r2SCAN+rVV10 with HSE06 band edges run on GaAs(110)/CaSe(100) interface, fit 2 finished: valence offset (film less substrate) = 1.07 eV, conduction offset (film less substrate) = -0.469 eV
r2SCAN+rVV10 with HSE06 band edges run on Sr2NI(0001)/LiF(100) interface finished: valence offset (film less substrate) = 3.12 eV, conduction offset (film less substrate) = -5.93 eV
r2SCAN+rVV10 with HSE06 band edges run on LaSF(001)/GaAs(110) interface, fit 2 finished: valence offset (film less substrate) = -2.36 eV, conduction offset (film less substrate) = -1.31 eV
r2SCAN+rVV10 with HSE06 band edges run on MoSe2(0001)/Ag2GeS3(010) interface finished: valence offset (film less substrate) = 0.706 eV, conduction offset (film less substrate) = 0.486 eV
r2SCAN+rVV10 with HSE06 band edges run on MgSiAs2(110)/CuGaSe2(110) interface finished: valence offset (film less substrate) = -0.160 eV, conduction offset (film less substrate) = 0.233 eV
r2SCAN+rVV10 with HSE06 band edges run on NaErS2(10-14)/SnTe(100) interface, fit 2 (remark: 4f levels left out) finished: valence offset (film less substrate) = -1.99 eV, conduction offset (film less substrate) = 0.893 eV
r2SCAN+rVV10 with HSE06 band edges run on SnF3(100)/TbNiSb(100) interface (remark: 4f levels left out) finished: valence offset (film less substrate) = -3.27 eV, conduction offset (film less substrate) = 0.253 eV
r2SCAN+rVV10 with HSE06 band edges run on trigonal La2O3(0001)/GaAs(111)B interface finished: valence offset (film less substrate) = -2.29 eV, conduction offset (film less substrate) = 1.68 eV
r2SCAN+rVV10 with HSE06 band edges run on MgF2(101)/WSe2(0001) interface finished: valence offset (film less substrate) = -5.31 eV, conduction offset (film less substrate) = 2.91 eV
r2SCAN+rVV10 with HSE06 band edges run on hexagonal MoTe2(0001)/Cu2SiS3(010) interface finished: valence offset (film less substrate) = 0.899 eV, conduction offset (film less substrate) = -0.398 eV
r2SCAN+rVV10 with HSE06 band edges run on monoclinic BiVO4(11-1)/ZnO(10-10) interface finished: valence offset (film less substrate) = 0.0130 eV, conduction offset (film less substrate) = 0.630 eV
r2SCAN+rVV10 with HSE06 band edges run on LaNbO4(010)/cubic C(111) interface finished: valence offset (film less substrate) = -2.56 eV, conduction offset (film less substrate) = -2.60 eV
r2SCAN+rVV10 with HSE06 band edges run on tetragonal ZrO2(100)/Ba4Sb2O(001) interface, fit 2 finished: valence offset (film less substrate) = -4.21 eV, conduction offset (film less substrate) = 0.524 eV
r2SCAN+rVV10 with HSE06 band edges run on I4/mmm Ca4P2O(110) on F-43m BeTe(110) finished: valence offset (film less substrate) = 0.975 eV, conduction offset (film less substrate) = 0.627 eV
r2SCAN+rVV10 with HSE06 band edges run on Si(100)/WO3(001) interface finished: valence offset (film less substrate) = 2.28 eV, conduction offset (film less substrate) = 1.73 eV
r2SCAN+rVV10 with HSE06 band edges run on TlSbTe2(0001)/Si(111) interface finished: valence offset (film less substrate) = 0.00247 eV, conduction offset (film less substrate) = -1.00 eV